Calculated properties

According to r2SCAN+rVV10, the reaction O-Zr(C5H5)(NMe2)2* + H2O2 → O-Zr(C5H5)(NMe2)(OOH)* + HNMe2 (co-reactant's ligand exchange; following O-H* + ZrCp(NMe2)3 → O-Zr(C5H5)(NMe2)2* + HNMe2; the grafted Zr is bonded to one O of the surface) on α-cristobalite SiO2(101) slab with 4.9 single Si–OH groups per square nanometer of surface (lateral cell size 1.63 nm²) has a length of the new Zr-O bond in the product of 1.98 Å and a length of the new H-O bond in the product of 0.98 Å.